DFT results

| compound | case | theory | remark | max. Nb-Cl bond length (adsorbate) [Å] |
|---|---|---|---|---|
| NbCl₅(ads) on NbSi₂(10-12) (Si-term., 6.5 CH₃/nm² preadsorbed) | simulation cell of 1.53 nm² in the surface plane | rev-vdW-DF2 | the surface itself rearranges; includes a transfer of charge that depends on the cell, and is probably overstated; may include a further rebuilding of the surface | 2.37 |